{"compound": "Ba2IrCuS5O", "space_group": "Cm", "method": "r2SCAN meta-GGA", "remark": "doubtful", "density of states within about 0.4 eV of the Fermi energy [states/eV per atom]": 0.485}
{"compound": "Mg4Zr5", "space_group": "I4/mmm", "system": "neutral vacancy on the Zr sublattice (V(Zr)) (next to 6 Mg and 6 Zr), 27-atom cell", "method": "HSE06 hybrid DFT", "remark": "doubtful: the average over energy may be far from the value at the Fermi level itself, and can even change the other way", "density of states within about 0.4 eV of the Fermi energy [states/eV per atom]": 0.786}
{"compound": "NiCu2Al4", "space_group": "I4/mmm", "system": "neutral antisite Ni on the Al sublattice (Ni(Al)), 28-atom cell", "method": "optB88-vdW", "density of states within about 0.4 eV of the Fermi energy [states/eV per atom]": 0.325}
{"compound": "Pt2FeNi2Si2", "space_group": "C2/m", "method": "AM05", "density of states within about 0.4 eV of the Fermi energy [states/eV per atom]": 0.760, "spin polarization near the Fermi level [%]": -39.16, "largest on-site spin moment [μB]": 2.227}